Calculated properties

## O3TiZr2 (P-62m, hexagonal)
r2SCAN+U with the gap of HSE06, with independent particles results
film extinction coefficient at 365 nm: 2.49
Re(ñ) of the film at 365 nm: 2.14

## 9R diamond (C) (R-3m, rhombohedral)
r2SCAN meta-GGA results
formation energy per atom: 0.13 eV atom⁻¹
measured: C (diamond, Fd-3m): formation enthalpy = 1.9 kJ/mol (298 K, calorimetry)

## AlGeNaSn4 (P1, triclinic), temperature: 300
Boltzmann equation in r2SCAN+rVV10 results
orientation-averaged phonon thermal conductivity at 300 K from r²SCAN Boltzmann transport calculations: 2.18 W m-1 K-1
300 K lattice thermal conductivity (LTC) in the lowest-κ direction from r2SCAN Boltzmann transport calculations: 1.81 W m-1 K-1
ratio of maximum to minimum directional lattice thermal conductivity at 300 K from the Boltzmann transport equation with the r2SCAN functional: 1.35
mean relative phonon linewidth at 300 K (BTE, r2SCAN): 2.54 %
wave-like tunneling fraction of the lattice thermal conductivity at 300 K from the Boltzmann transport equation with r2SCAN: 3.21 %

## AsS3Tl3 (R3m, rhombohedral), temperature: 600, bands: hse06, carriers: electrons, doping: 19
perturbation theory (r2SCAN) results
ε_inf specified in the AMSET settings: 9.0

## Fe3KNbO12Ti3 (R3, rhombohedral)
r2SCAN+U results
frequency of the softest optical mode at the Brillouin-zone center: 64 cm-1

## AlBa2O6Ta(100) slab (Fm-3m, cubic)
r2SCAN meta-GGA results
surface energy σ: 1.31 J/m²

## F12Hg4NOSb2 (F-43m, cubic)
r2SCAN+rVV10 results
spin polarization of the current (negative for minority spin): 0.00 %
rms Fermi velocity: 6.01 10⁵ m/s
minimum plasma frequency over all directions: 2.34 eV
resistivity–mean free path product: 56.5 10⁻¹⁶ Ω m²
ρλ along the best axis: 56.5 10⁻¹⁶ Ω m²
resistivity scaling figure of merit ρ0 × λ (worst axis): 56.5 10⁻¹⁶ Ω m²

## BiCoTh(210) slab (F-43m, cubic), NM calculation
r2SCAN meta-GGA results
surface energy σ: 1.13 J/m²

## Ag3AsS4 (Pmn21, orthorhombic)
r2SCAN meta-GGA results
compression modulus: 47 GPa

## ZnBe3Te4 (I-42m)
r2SCAN meta-GGA results
compression modulus: 57 GPa

## Ge4Pt (Ccce, orthorhombic)
r2SCAN meta-GGA results
ρ_calc: 9.07 g/cc
energy above the lowest-energy combination of other phases: 161 meV atom⁻¹
cohesive energy (E_coh): 4.27 eV atom⁻¹
Fermi-level density of states: 0.16 per eV per atom

## CS2ScY2 (P63/mmc, hexagonal)
DFT (PBEsol) results
shear modulus of elasticity: 72 GPa
elastic modulus (E): 177 GPa